{"formula": "the gas-phase abstraction Rh(C2H4)2(acac) + CH3 → Rh(CH3C(O)CHC(CH2)O)(C2H4)2 + CH4", "case": "acac: acetylacetonate", "xc": "ωB97M-V//ωB97X-D3(BJ)", "remark": "this method missed its lab check on transition metals' reaction enthalpies", "enthalpy change of the reaction at 298 K [kJ/mol]": -42.9, "reaction Gibbs free energy (T = 100 °C, p = 1 bar) [kJ/mol]": -40.6, "reaction Gibbs free energy (T = 200 °C, p = 1 bar) [kJ/mol]": -40.1, "reaction Gibbs free energy (T = 300 °C, p = 1 bar) [kJ/mol]": -39.6, "reaction Gibbs free energy (T = 400 °C, p = 1 bar) [kJ/mol]": -39.0}
{"formula": "the gas-phase abstraction Rh(acac)(cod) + H → Rh(cyclo[CH2CH2CHCHCH2CHCHCH])(acac) + H2", "case": "acac: acetylacetonate, cod: 1,5-cyclooctadiene", "xc": "PW6B95-D3(BJ)//ωB97X-D3(BJ)", "remark": "the same calculation in ωB97M-V missed its lab check on transition metals' reaction enthalpies", "enthalpy change of the reaction at 298 K [kJ/mol]": -70.6}